Measurements on Hf0.5Ti0.5O2 (orthorhombic, Pbcn) find an optical gap of 3.42 eV (film, as deposited, indirect allowed transition, XPS Hf:Ti 0.48:0.52, optical absorption). At the HSE06+D3(BJ) level, ordered Hf0.5Ti0.5O2 (space group #115) (in the unit cell of HfZrO4) shows a calculated energy band gap of 3.57 eV.
At the PET-OMat-S (machine-learned potential) level, Ni2GeSi (space group Pmn21) (-1.5% uniaxial strain along [100]) shows a mean atomic volume of 12.8 Å³ per atom.
According to LDA, RuCu3 (space group P4/mmm) has a calculated energy band gap of 0.00 eV.
At the PBE level, VSTe (space group #156) (in the unit cell of HfSTe) shows a total magnetic moment per atom of 0.41 μB/atom.